{"formula": "MgZnO2", "sg": "R-3m", "xc": "PBEsol", "relative energy vs. P-3m1 ordering [meV per atom]": -3.259}
{"formula": "Cu2InScO4", "sg": "P312", "xc": "r2SCAN", "remark": "doubtful: it includes the strain energy of another functional's geometry", "relative energy vs. P-3m1 ordering [meV per atom]": 16.56}
{"formula": "NbTiAlC", "sg": "P63mc", "xc": "PBE", "remark": "doubtful: it includes the strain energy of another functional's geometry", "relative energy vs. P-3m1 ordering [meV per atom]": -22.45}
{"formula": "Ti2CN", "sg": "P3m1", "xc": "PET-OMat-S (machine-learned potential)", "relative energy vs. P-3m1 ordering [meV per atom]": -13.70}
{"formula": "LiCu3In2", "sg": "P-6m2", "xc": "PW91", "remark": "doubtful: it includes the strain energy of another functional's geometry", "relative energy vs. P-3m1 ordering [meV per atom]": -9.161}
{"formula": "ScCu2GaO4", "sg": "P-31m", "xc": "LDA", "remark": "doubtful: it includes the strain energy of another functional's geometry", "relative energy vs. P-3m1 ordering [meV per atom]": 11.58}
{"formula": "Cu2AlGaO4", "sg": "P312", "xc": "PBEsol", "relative energy vs. P-3m1 ordering [meV per atom]": -2.818}
{"formula": "WMoTe4", "sg": "P-6m2", "xc": "PET-OMAD-S (machine-learned potential)", "remark": "doubtful: it includes the strain energy of another functional's geometry", "relative energy vs. P-3m1 ordering [meV per atom]": -0.083}
{"formula": "Ta3CN2", "sg": "P-6m2", "xc": "PBE", "remark": "doubtful: it includes the strain energy of another functional's geometry", "relative energy vs. P-3m1 ordering [meV per atom]": -15.43}
{"formula": "HfNbAlC", "sg": "P3m1", "xc": "r2SCAN", "remark": "doubtful", "relative energy vs. P-3m1 ordering [meV per atom]": -8.770}
{"formula": "Sc2Ge2Te5", "sg": "P3m1", "case": "P3m1 order with 29% unlike pairs", "xc": "LDA", "remark": "doubtful: it includes the strain energy of another functional's geometry", "relative energy vs. P-3m1 ordering [meV per atom]": 22.17}